Computed values

Crystal; Symmetry; System; Functional; Remark; Result; measured
La2Cu2Al; Immm; (011) surface; r²SCAN; -; workfunction 2.45 eV; -
Sr2MnTiO5; Ima2; -; derived from Berry phases for the Born charges (r2SCAN+U); -; maximum principal value of the titanium Born effective charge tensor 6.61 e; -
Ca4Nb2O9; P-3c1; -; DD-r2SCANH with spin-orbit coupling; -; computed energy band gap 6.80 eV; -
hcp Zn; P6_3/mmc; spin-unpolarized; r²SCAN; -; incompressibility 78 GPa; Zn (hcp, P63/mmc): bulk modulus 69.4 GPa (polycrystal, 293 K)
SrZn2O3; Immm; -; HSE06; without LO-TO splitting; maximum zone-center phonon frequency (no LO-TO splitting) 589 1/cm; -
orthorhombic SnWO4; -; -; a calculation of effective masses (r2SCAN on HSE06's structure, without spin-orbit coupling); -; energy separation to the next band at the valence band maximum 0.15 eV; -
(20-21) V4AlGeC2 surface; P-6m2; -; r²SCAN; -; surface formation energy 2.21 J m⁻²; -
Bi2In2Se5; P3m1; -; r2SCAN+rVV10; -; "modulus of rigidity (G) 17 GPa; Young modulus 43 GPa"; -
HgGa4As4Se; R3m; (11-23) surface; r2SCAN+rVV10; -; surface formation energy 0.78 J m⁻²; -
β-TaON; P2_1/c; -; r2SCAN+rVV10 with independent particles and HSE06's gap, at 589 nm; -; "optical birefringence at λ = 589 nm (provided ħω is below the direct bandgap) 0.247; sub-direct-gap refractive index n(589 nm) 2.81"; -
(031) Ca2Pt8Si surface; Amm2; -; r²SCAN; -; surface formation energy 1.59 J m⁻²; -
ThNbC2; Pnma; -; PBEsol with the coupling to phonons; -; electronic specific heat coefficient γ 4.20 mJ/(mol K²); -
(101) Ti2BN surface; Cmcm; -; r²SCAN; -; surface formation energy 2.15 J m⁻²; -
(001) MgGaF5 surface; C222_1; -; r²SCAN; -; surface formation energy 0.80 J m⁻²; -
KLiTe; P4/nmm; -; r²SCAN; -; κL along the highest-κ direction at 300 K (r2SCAN, BTE) 2.82 W m-1 K-1; -
Zn2Pd3O8; C2/m; -; r2SCAN+U; -; 4-phonon to total scattering rate ratio τ_4ph⁻¹/τ_tot⁻¹ for heat-carrying modes (phonon BTE, r2SCAN+U, 300 K) 9.8 %; -
Ba2V2O7; P-1; -; r2SCANh; -; ΔEf -3.06 eV/atom; -
thiospinel MnCr2S4; -; -; r²SCAN; -; "modulus of rigidity (G) 37 GPa; Young modulus 97 GPa"; -
ordered Mg0.75Zn0.25Te; P-43m; -; derived from AMSET without the carriers' screening of phonons (r2SCAN's bands fitted to HSE06's, with spin-orbit coupling), and from the phonons' Boltzmann equation (r2SCAN); -; peak p-type ZT at 900 K with the lattice thermal conductivity scaled from 300 K 0.285; -
(312) Hf4AlSi surface; I422; -; r2SCAN+rVV10; -; surface formation energy 2.41 J m⁻²; -
As2OSe2; P-1; -; perturbation theory (r2SCAN); -; ε∞ used in AMSET 8.4; -
sarcopside-type Fe3(PO4)2; -; -; Boltzmann equation in r2SCAN+U; without scattering by spins; "ratio of κph along the most conductive direction to that along the least conductive (300 K, Boltzmann equation, r²SCAN+U) 1.49; minimum over directions of the lattice thermal conductivity κl at 300 K from Boltzmann transport using r2SCAN with a Hubbard U correction 3.44 W m-1 K-1; average lattice thermal conductivity at 300 K (r2SCAN+U) 4.53 W m-1 K-1"; -
Cd3Zr2O7; Cmc2_1; -; r²SCAN; -; κL along the highest-κ direction at 300 K (r2SCAN, BTE) 2.27 W m-1 K-1; -
TiTaSe; P4/nmm; -; r2SCAN+rVV10, from the Fermi surface; -; ⟨ħω_p⟩ 3.68 eV; -
HgZnTeSe; R3m; start: HSE06; G₀W₀@HSE06; -; "lowest direct HSE06+G0W0 bandgap 0.94 eV; smallest vertical gap relative to the band gap Eg, both from HSE06-based G₀W₀ 0.00 eV"; -
Sc2GeTe4; C2/m; -; r²SCAN; -; "modulus of rigidity (G) 24 GPa; Young modulus 60 GPa"; -
VB2O4; P2_1/c; -; r2SCAN+U; -; "density 3.88 g/cc; energy relative to the most stable decomposition products 54 meV atom⁻¹"; -
Ga3BN4; Cm; -; HSE06 with spin-orbit coupling where it matters, averaged at 300 K, over all directions; -; avg. mh* at the HSE06 level 0.76 m0; -
ordered Ge0.1875Si0.8125; P1; -; r²SCAN; -; incompressibility 92 GPa; -
Y5Bi4Se; R-3m; -; r2SCAN+rVV10; -; "density 7.63 g/cc; energy relative to the most stable decomposition products 13 meV atom⁻¹; energy of cohesion 4.77 eV/atom; total density of states (TDOS) at EF 0.21 per eV per atom"; -
Li2Tl2GeTe4; Ibam; -; HSEsol; -; mean atomic volume 30.4 Å³/atom; -
ordered Mg0.5Cd0.5Ag; Fm-3m; -; isotropic Eliashberg theory in r2SCAN; -; superconducting critical temperature Tc (isotropic Migdal–Eliashberg, r2SCAN, with any spin–orbit coupling correction) 0.0 K; -